Task: estimate the r2SCAN result for SrCaMoO5 (P21/c).
Answer: enthalpy of formation -2.81 eV per atom

Task: estimate the r2SCAN result for NiCu3 (R-3m).
Answer: enthalpy of formation 0.02 eV per atom

Q: What does r2SCAN give for Co6PtAl (R-3m)?
A: The enthalpy of formation is -0.15 eV per atom.

Task: estimate the r2SCAN result for BaAu3GaS4 (P4/nmm).
Answer: enthalpy of formation -0.64 eV per atom

Q: What does r2SCAN give for Cu2RuO3 (C2/m)?
A: The enthalpy of formation is -0.76 eV per atom.

Task: estimate the r2SCAN result for YVO4 (yttrium orthovanadate) (P21/c).
Answer: enthalpy of formation -3.21 eV per atom

Q: What does r2SCAN give for SiSb (P63/mmc) (no spin)?
A: The enthalpy of formation is 0.11 eV per atom.

Q: What does r2SCAN+U give for BaLaAgFeO5 (P4/nmm)?
A: The enthalpy of formation is -2.30 eV per atom.

Task: estimate the rev-vdW-DF2 result for C5H4 (Cm).
Answer: enthalpy of formation -0.07 eV per atom

Task: estimate the r2SCAN result for LiFe2Al (I4/mmm).
Answer: enthalpy of formation 0.02 eV per atom

Q: What does r2SCAN+U give for Be2V(PO4)2 (P21/c)?
A: The enthalpy of formation is -2.69 eV per atom.

Q: What does r2SCAN give for BaCaGe2O6 (C2/c) (no spin)?
A: The enthalpy of formation is -2.42 eV per atom.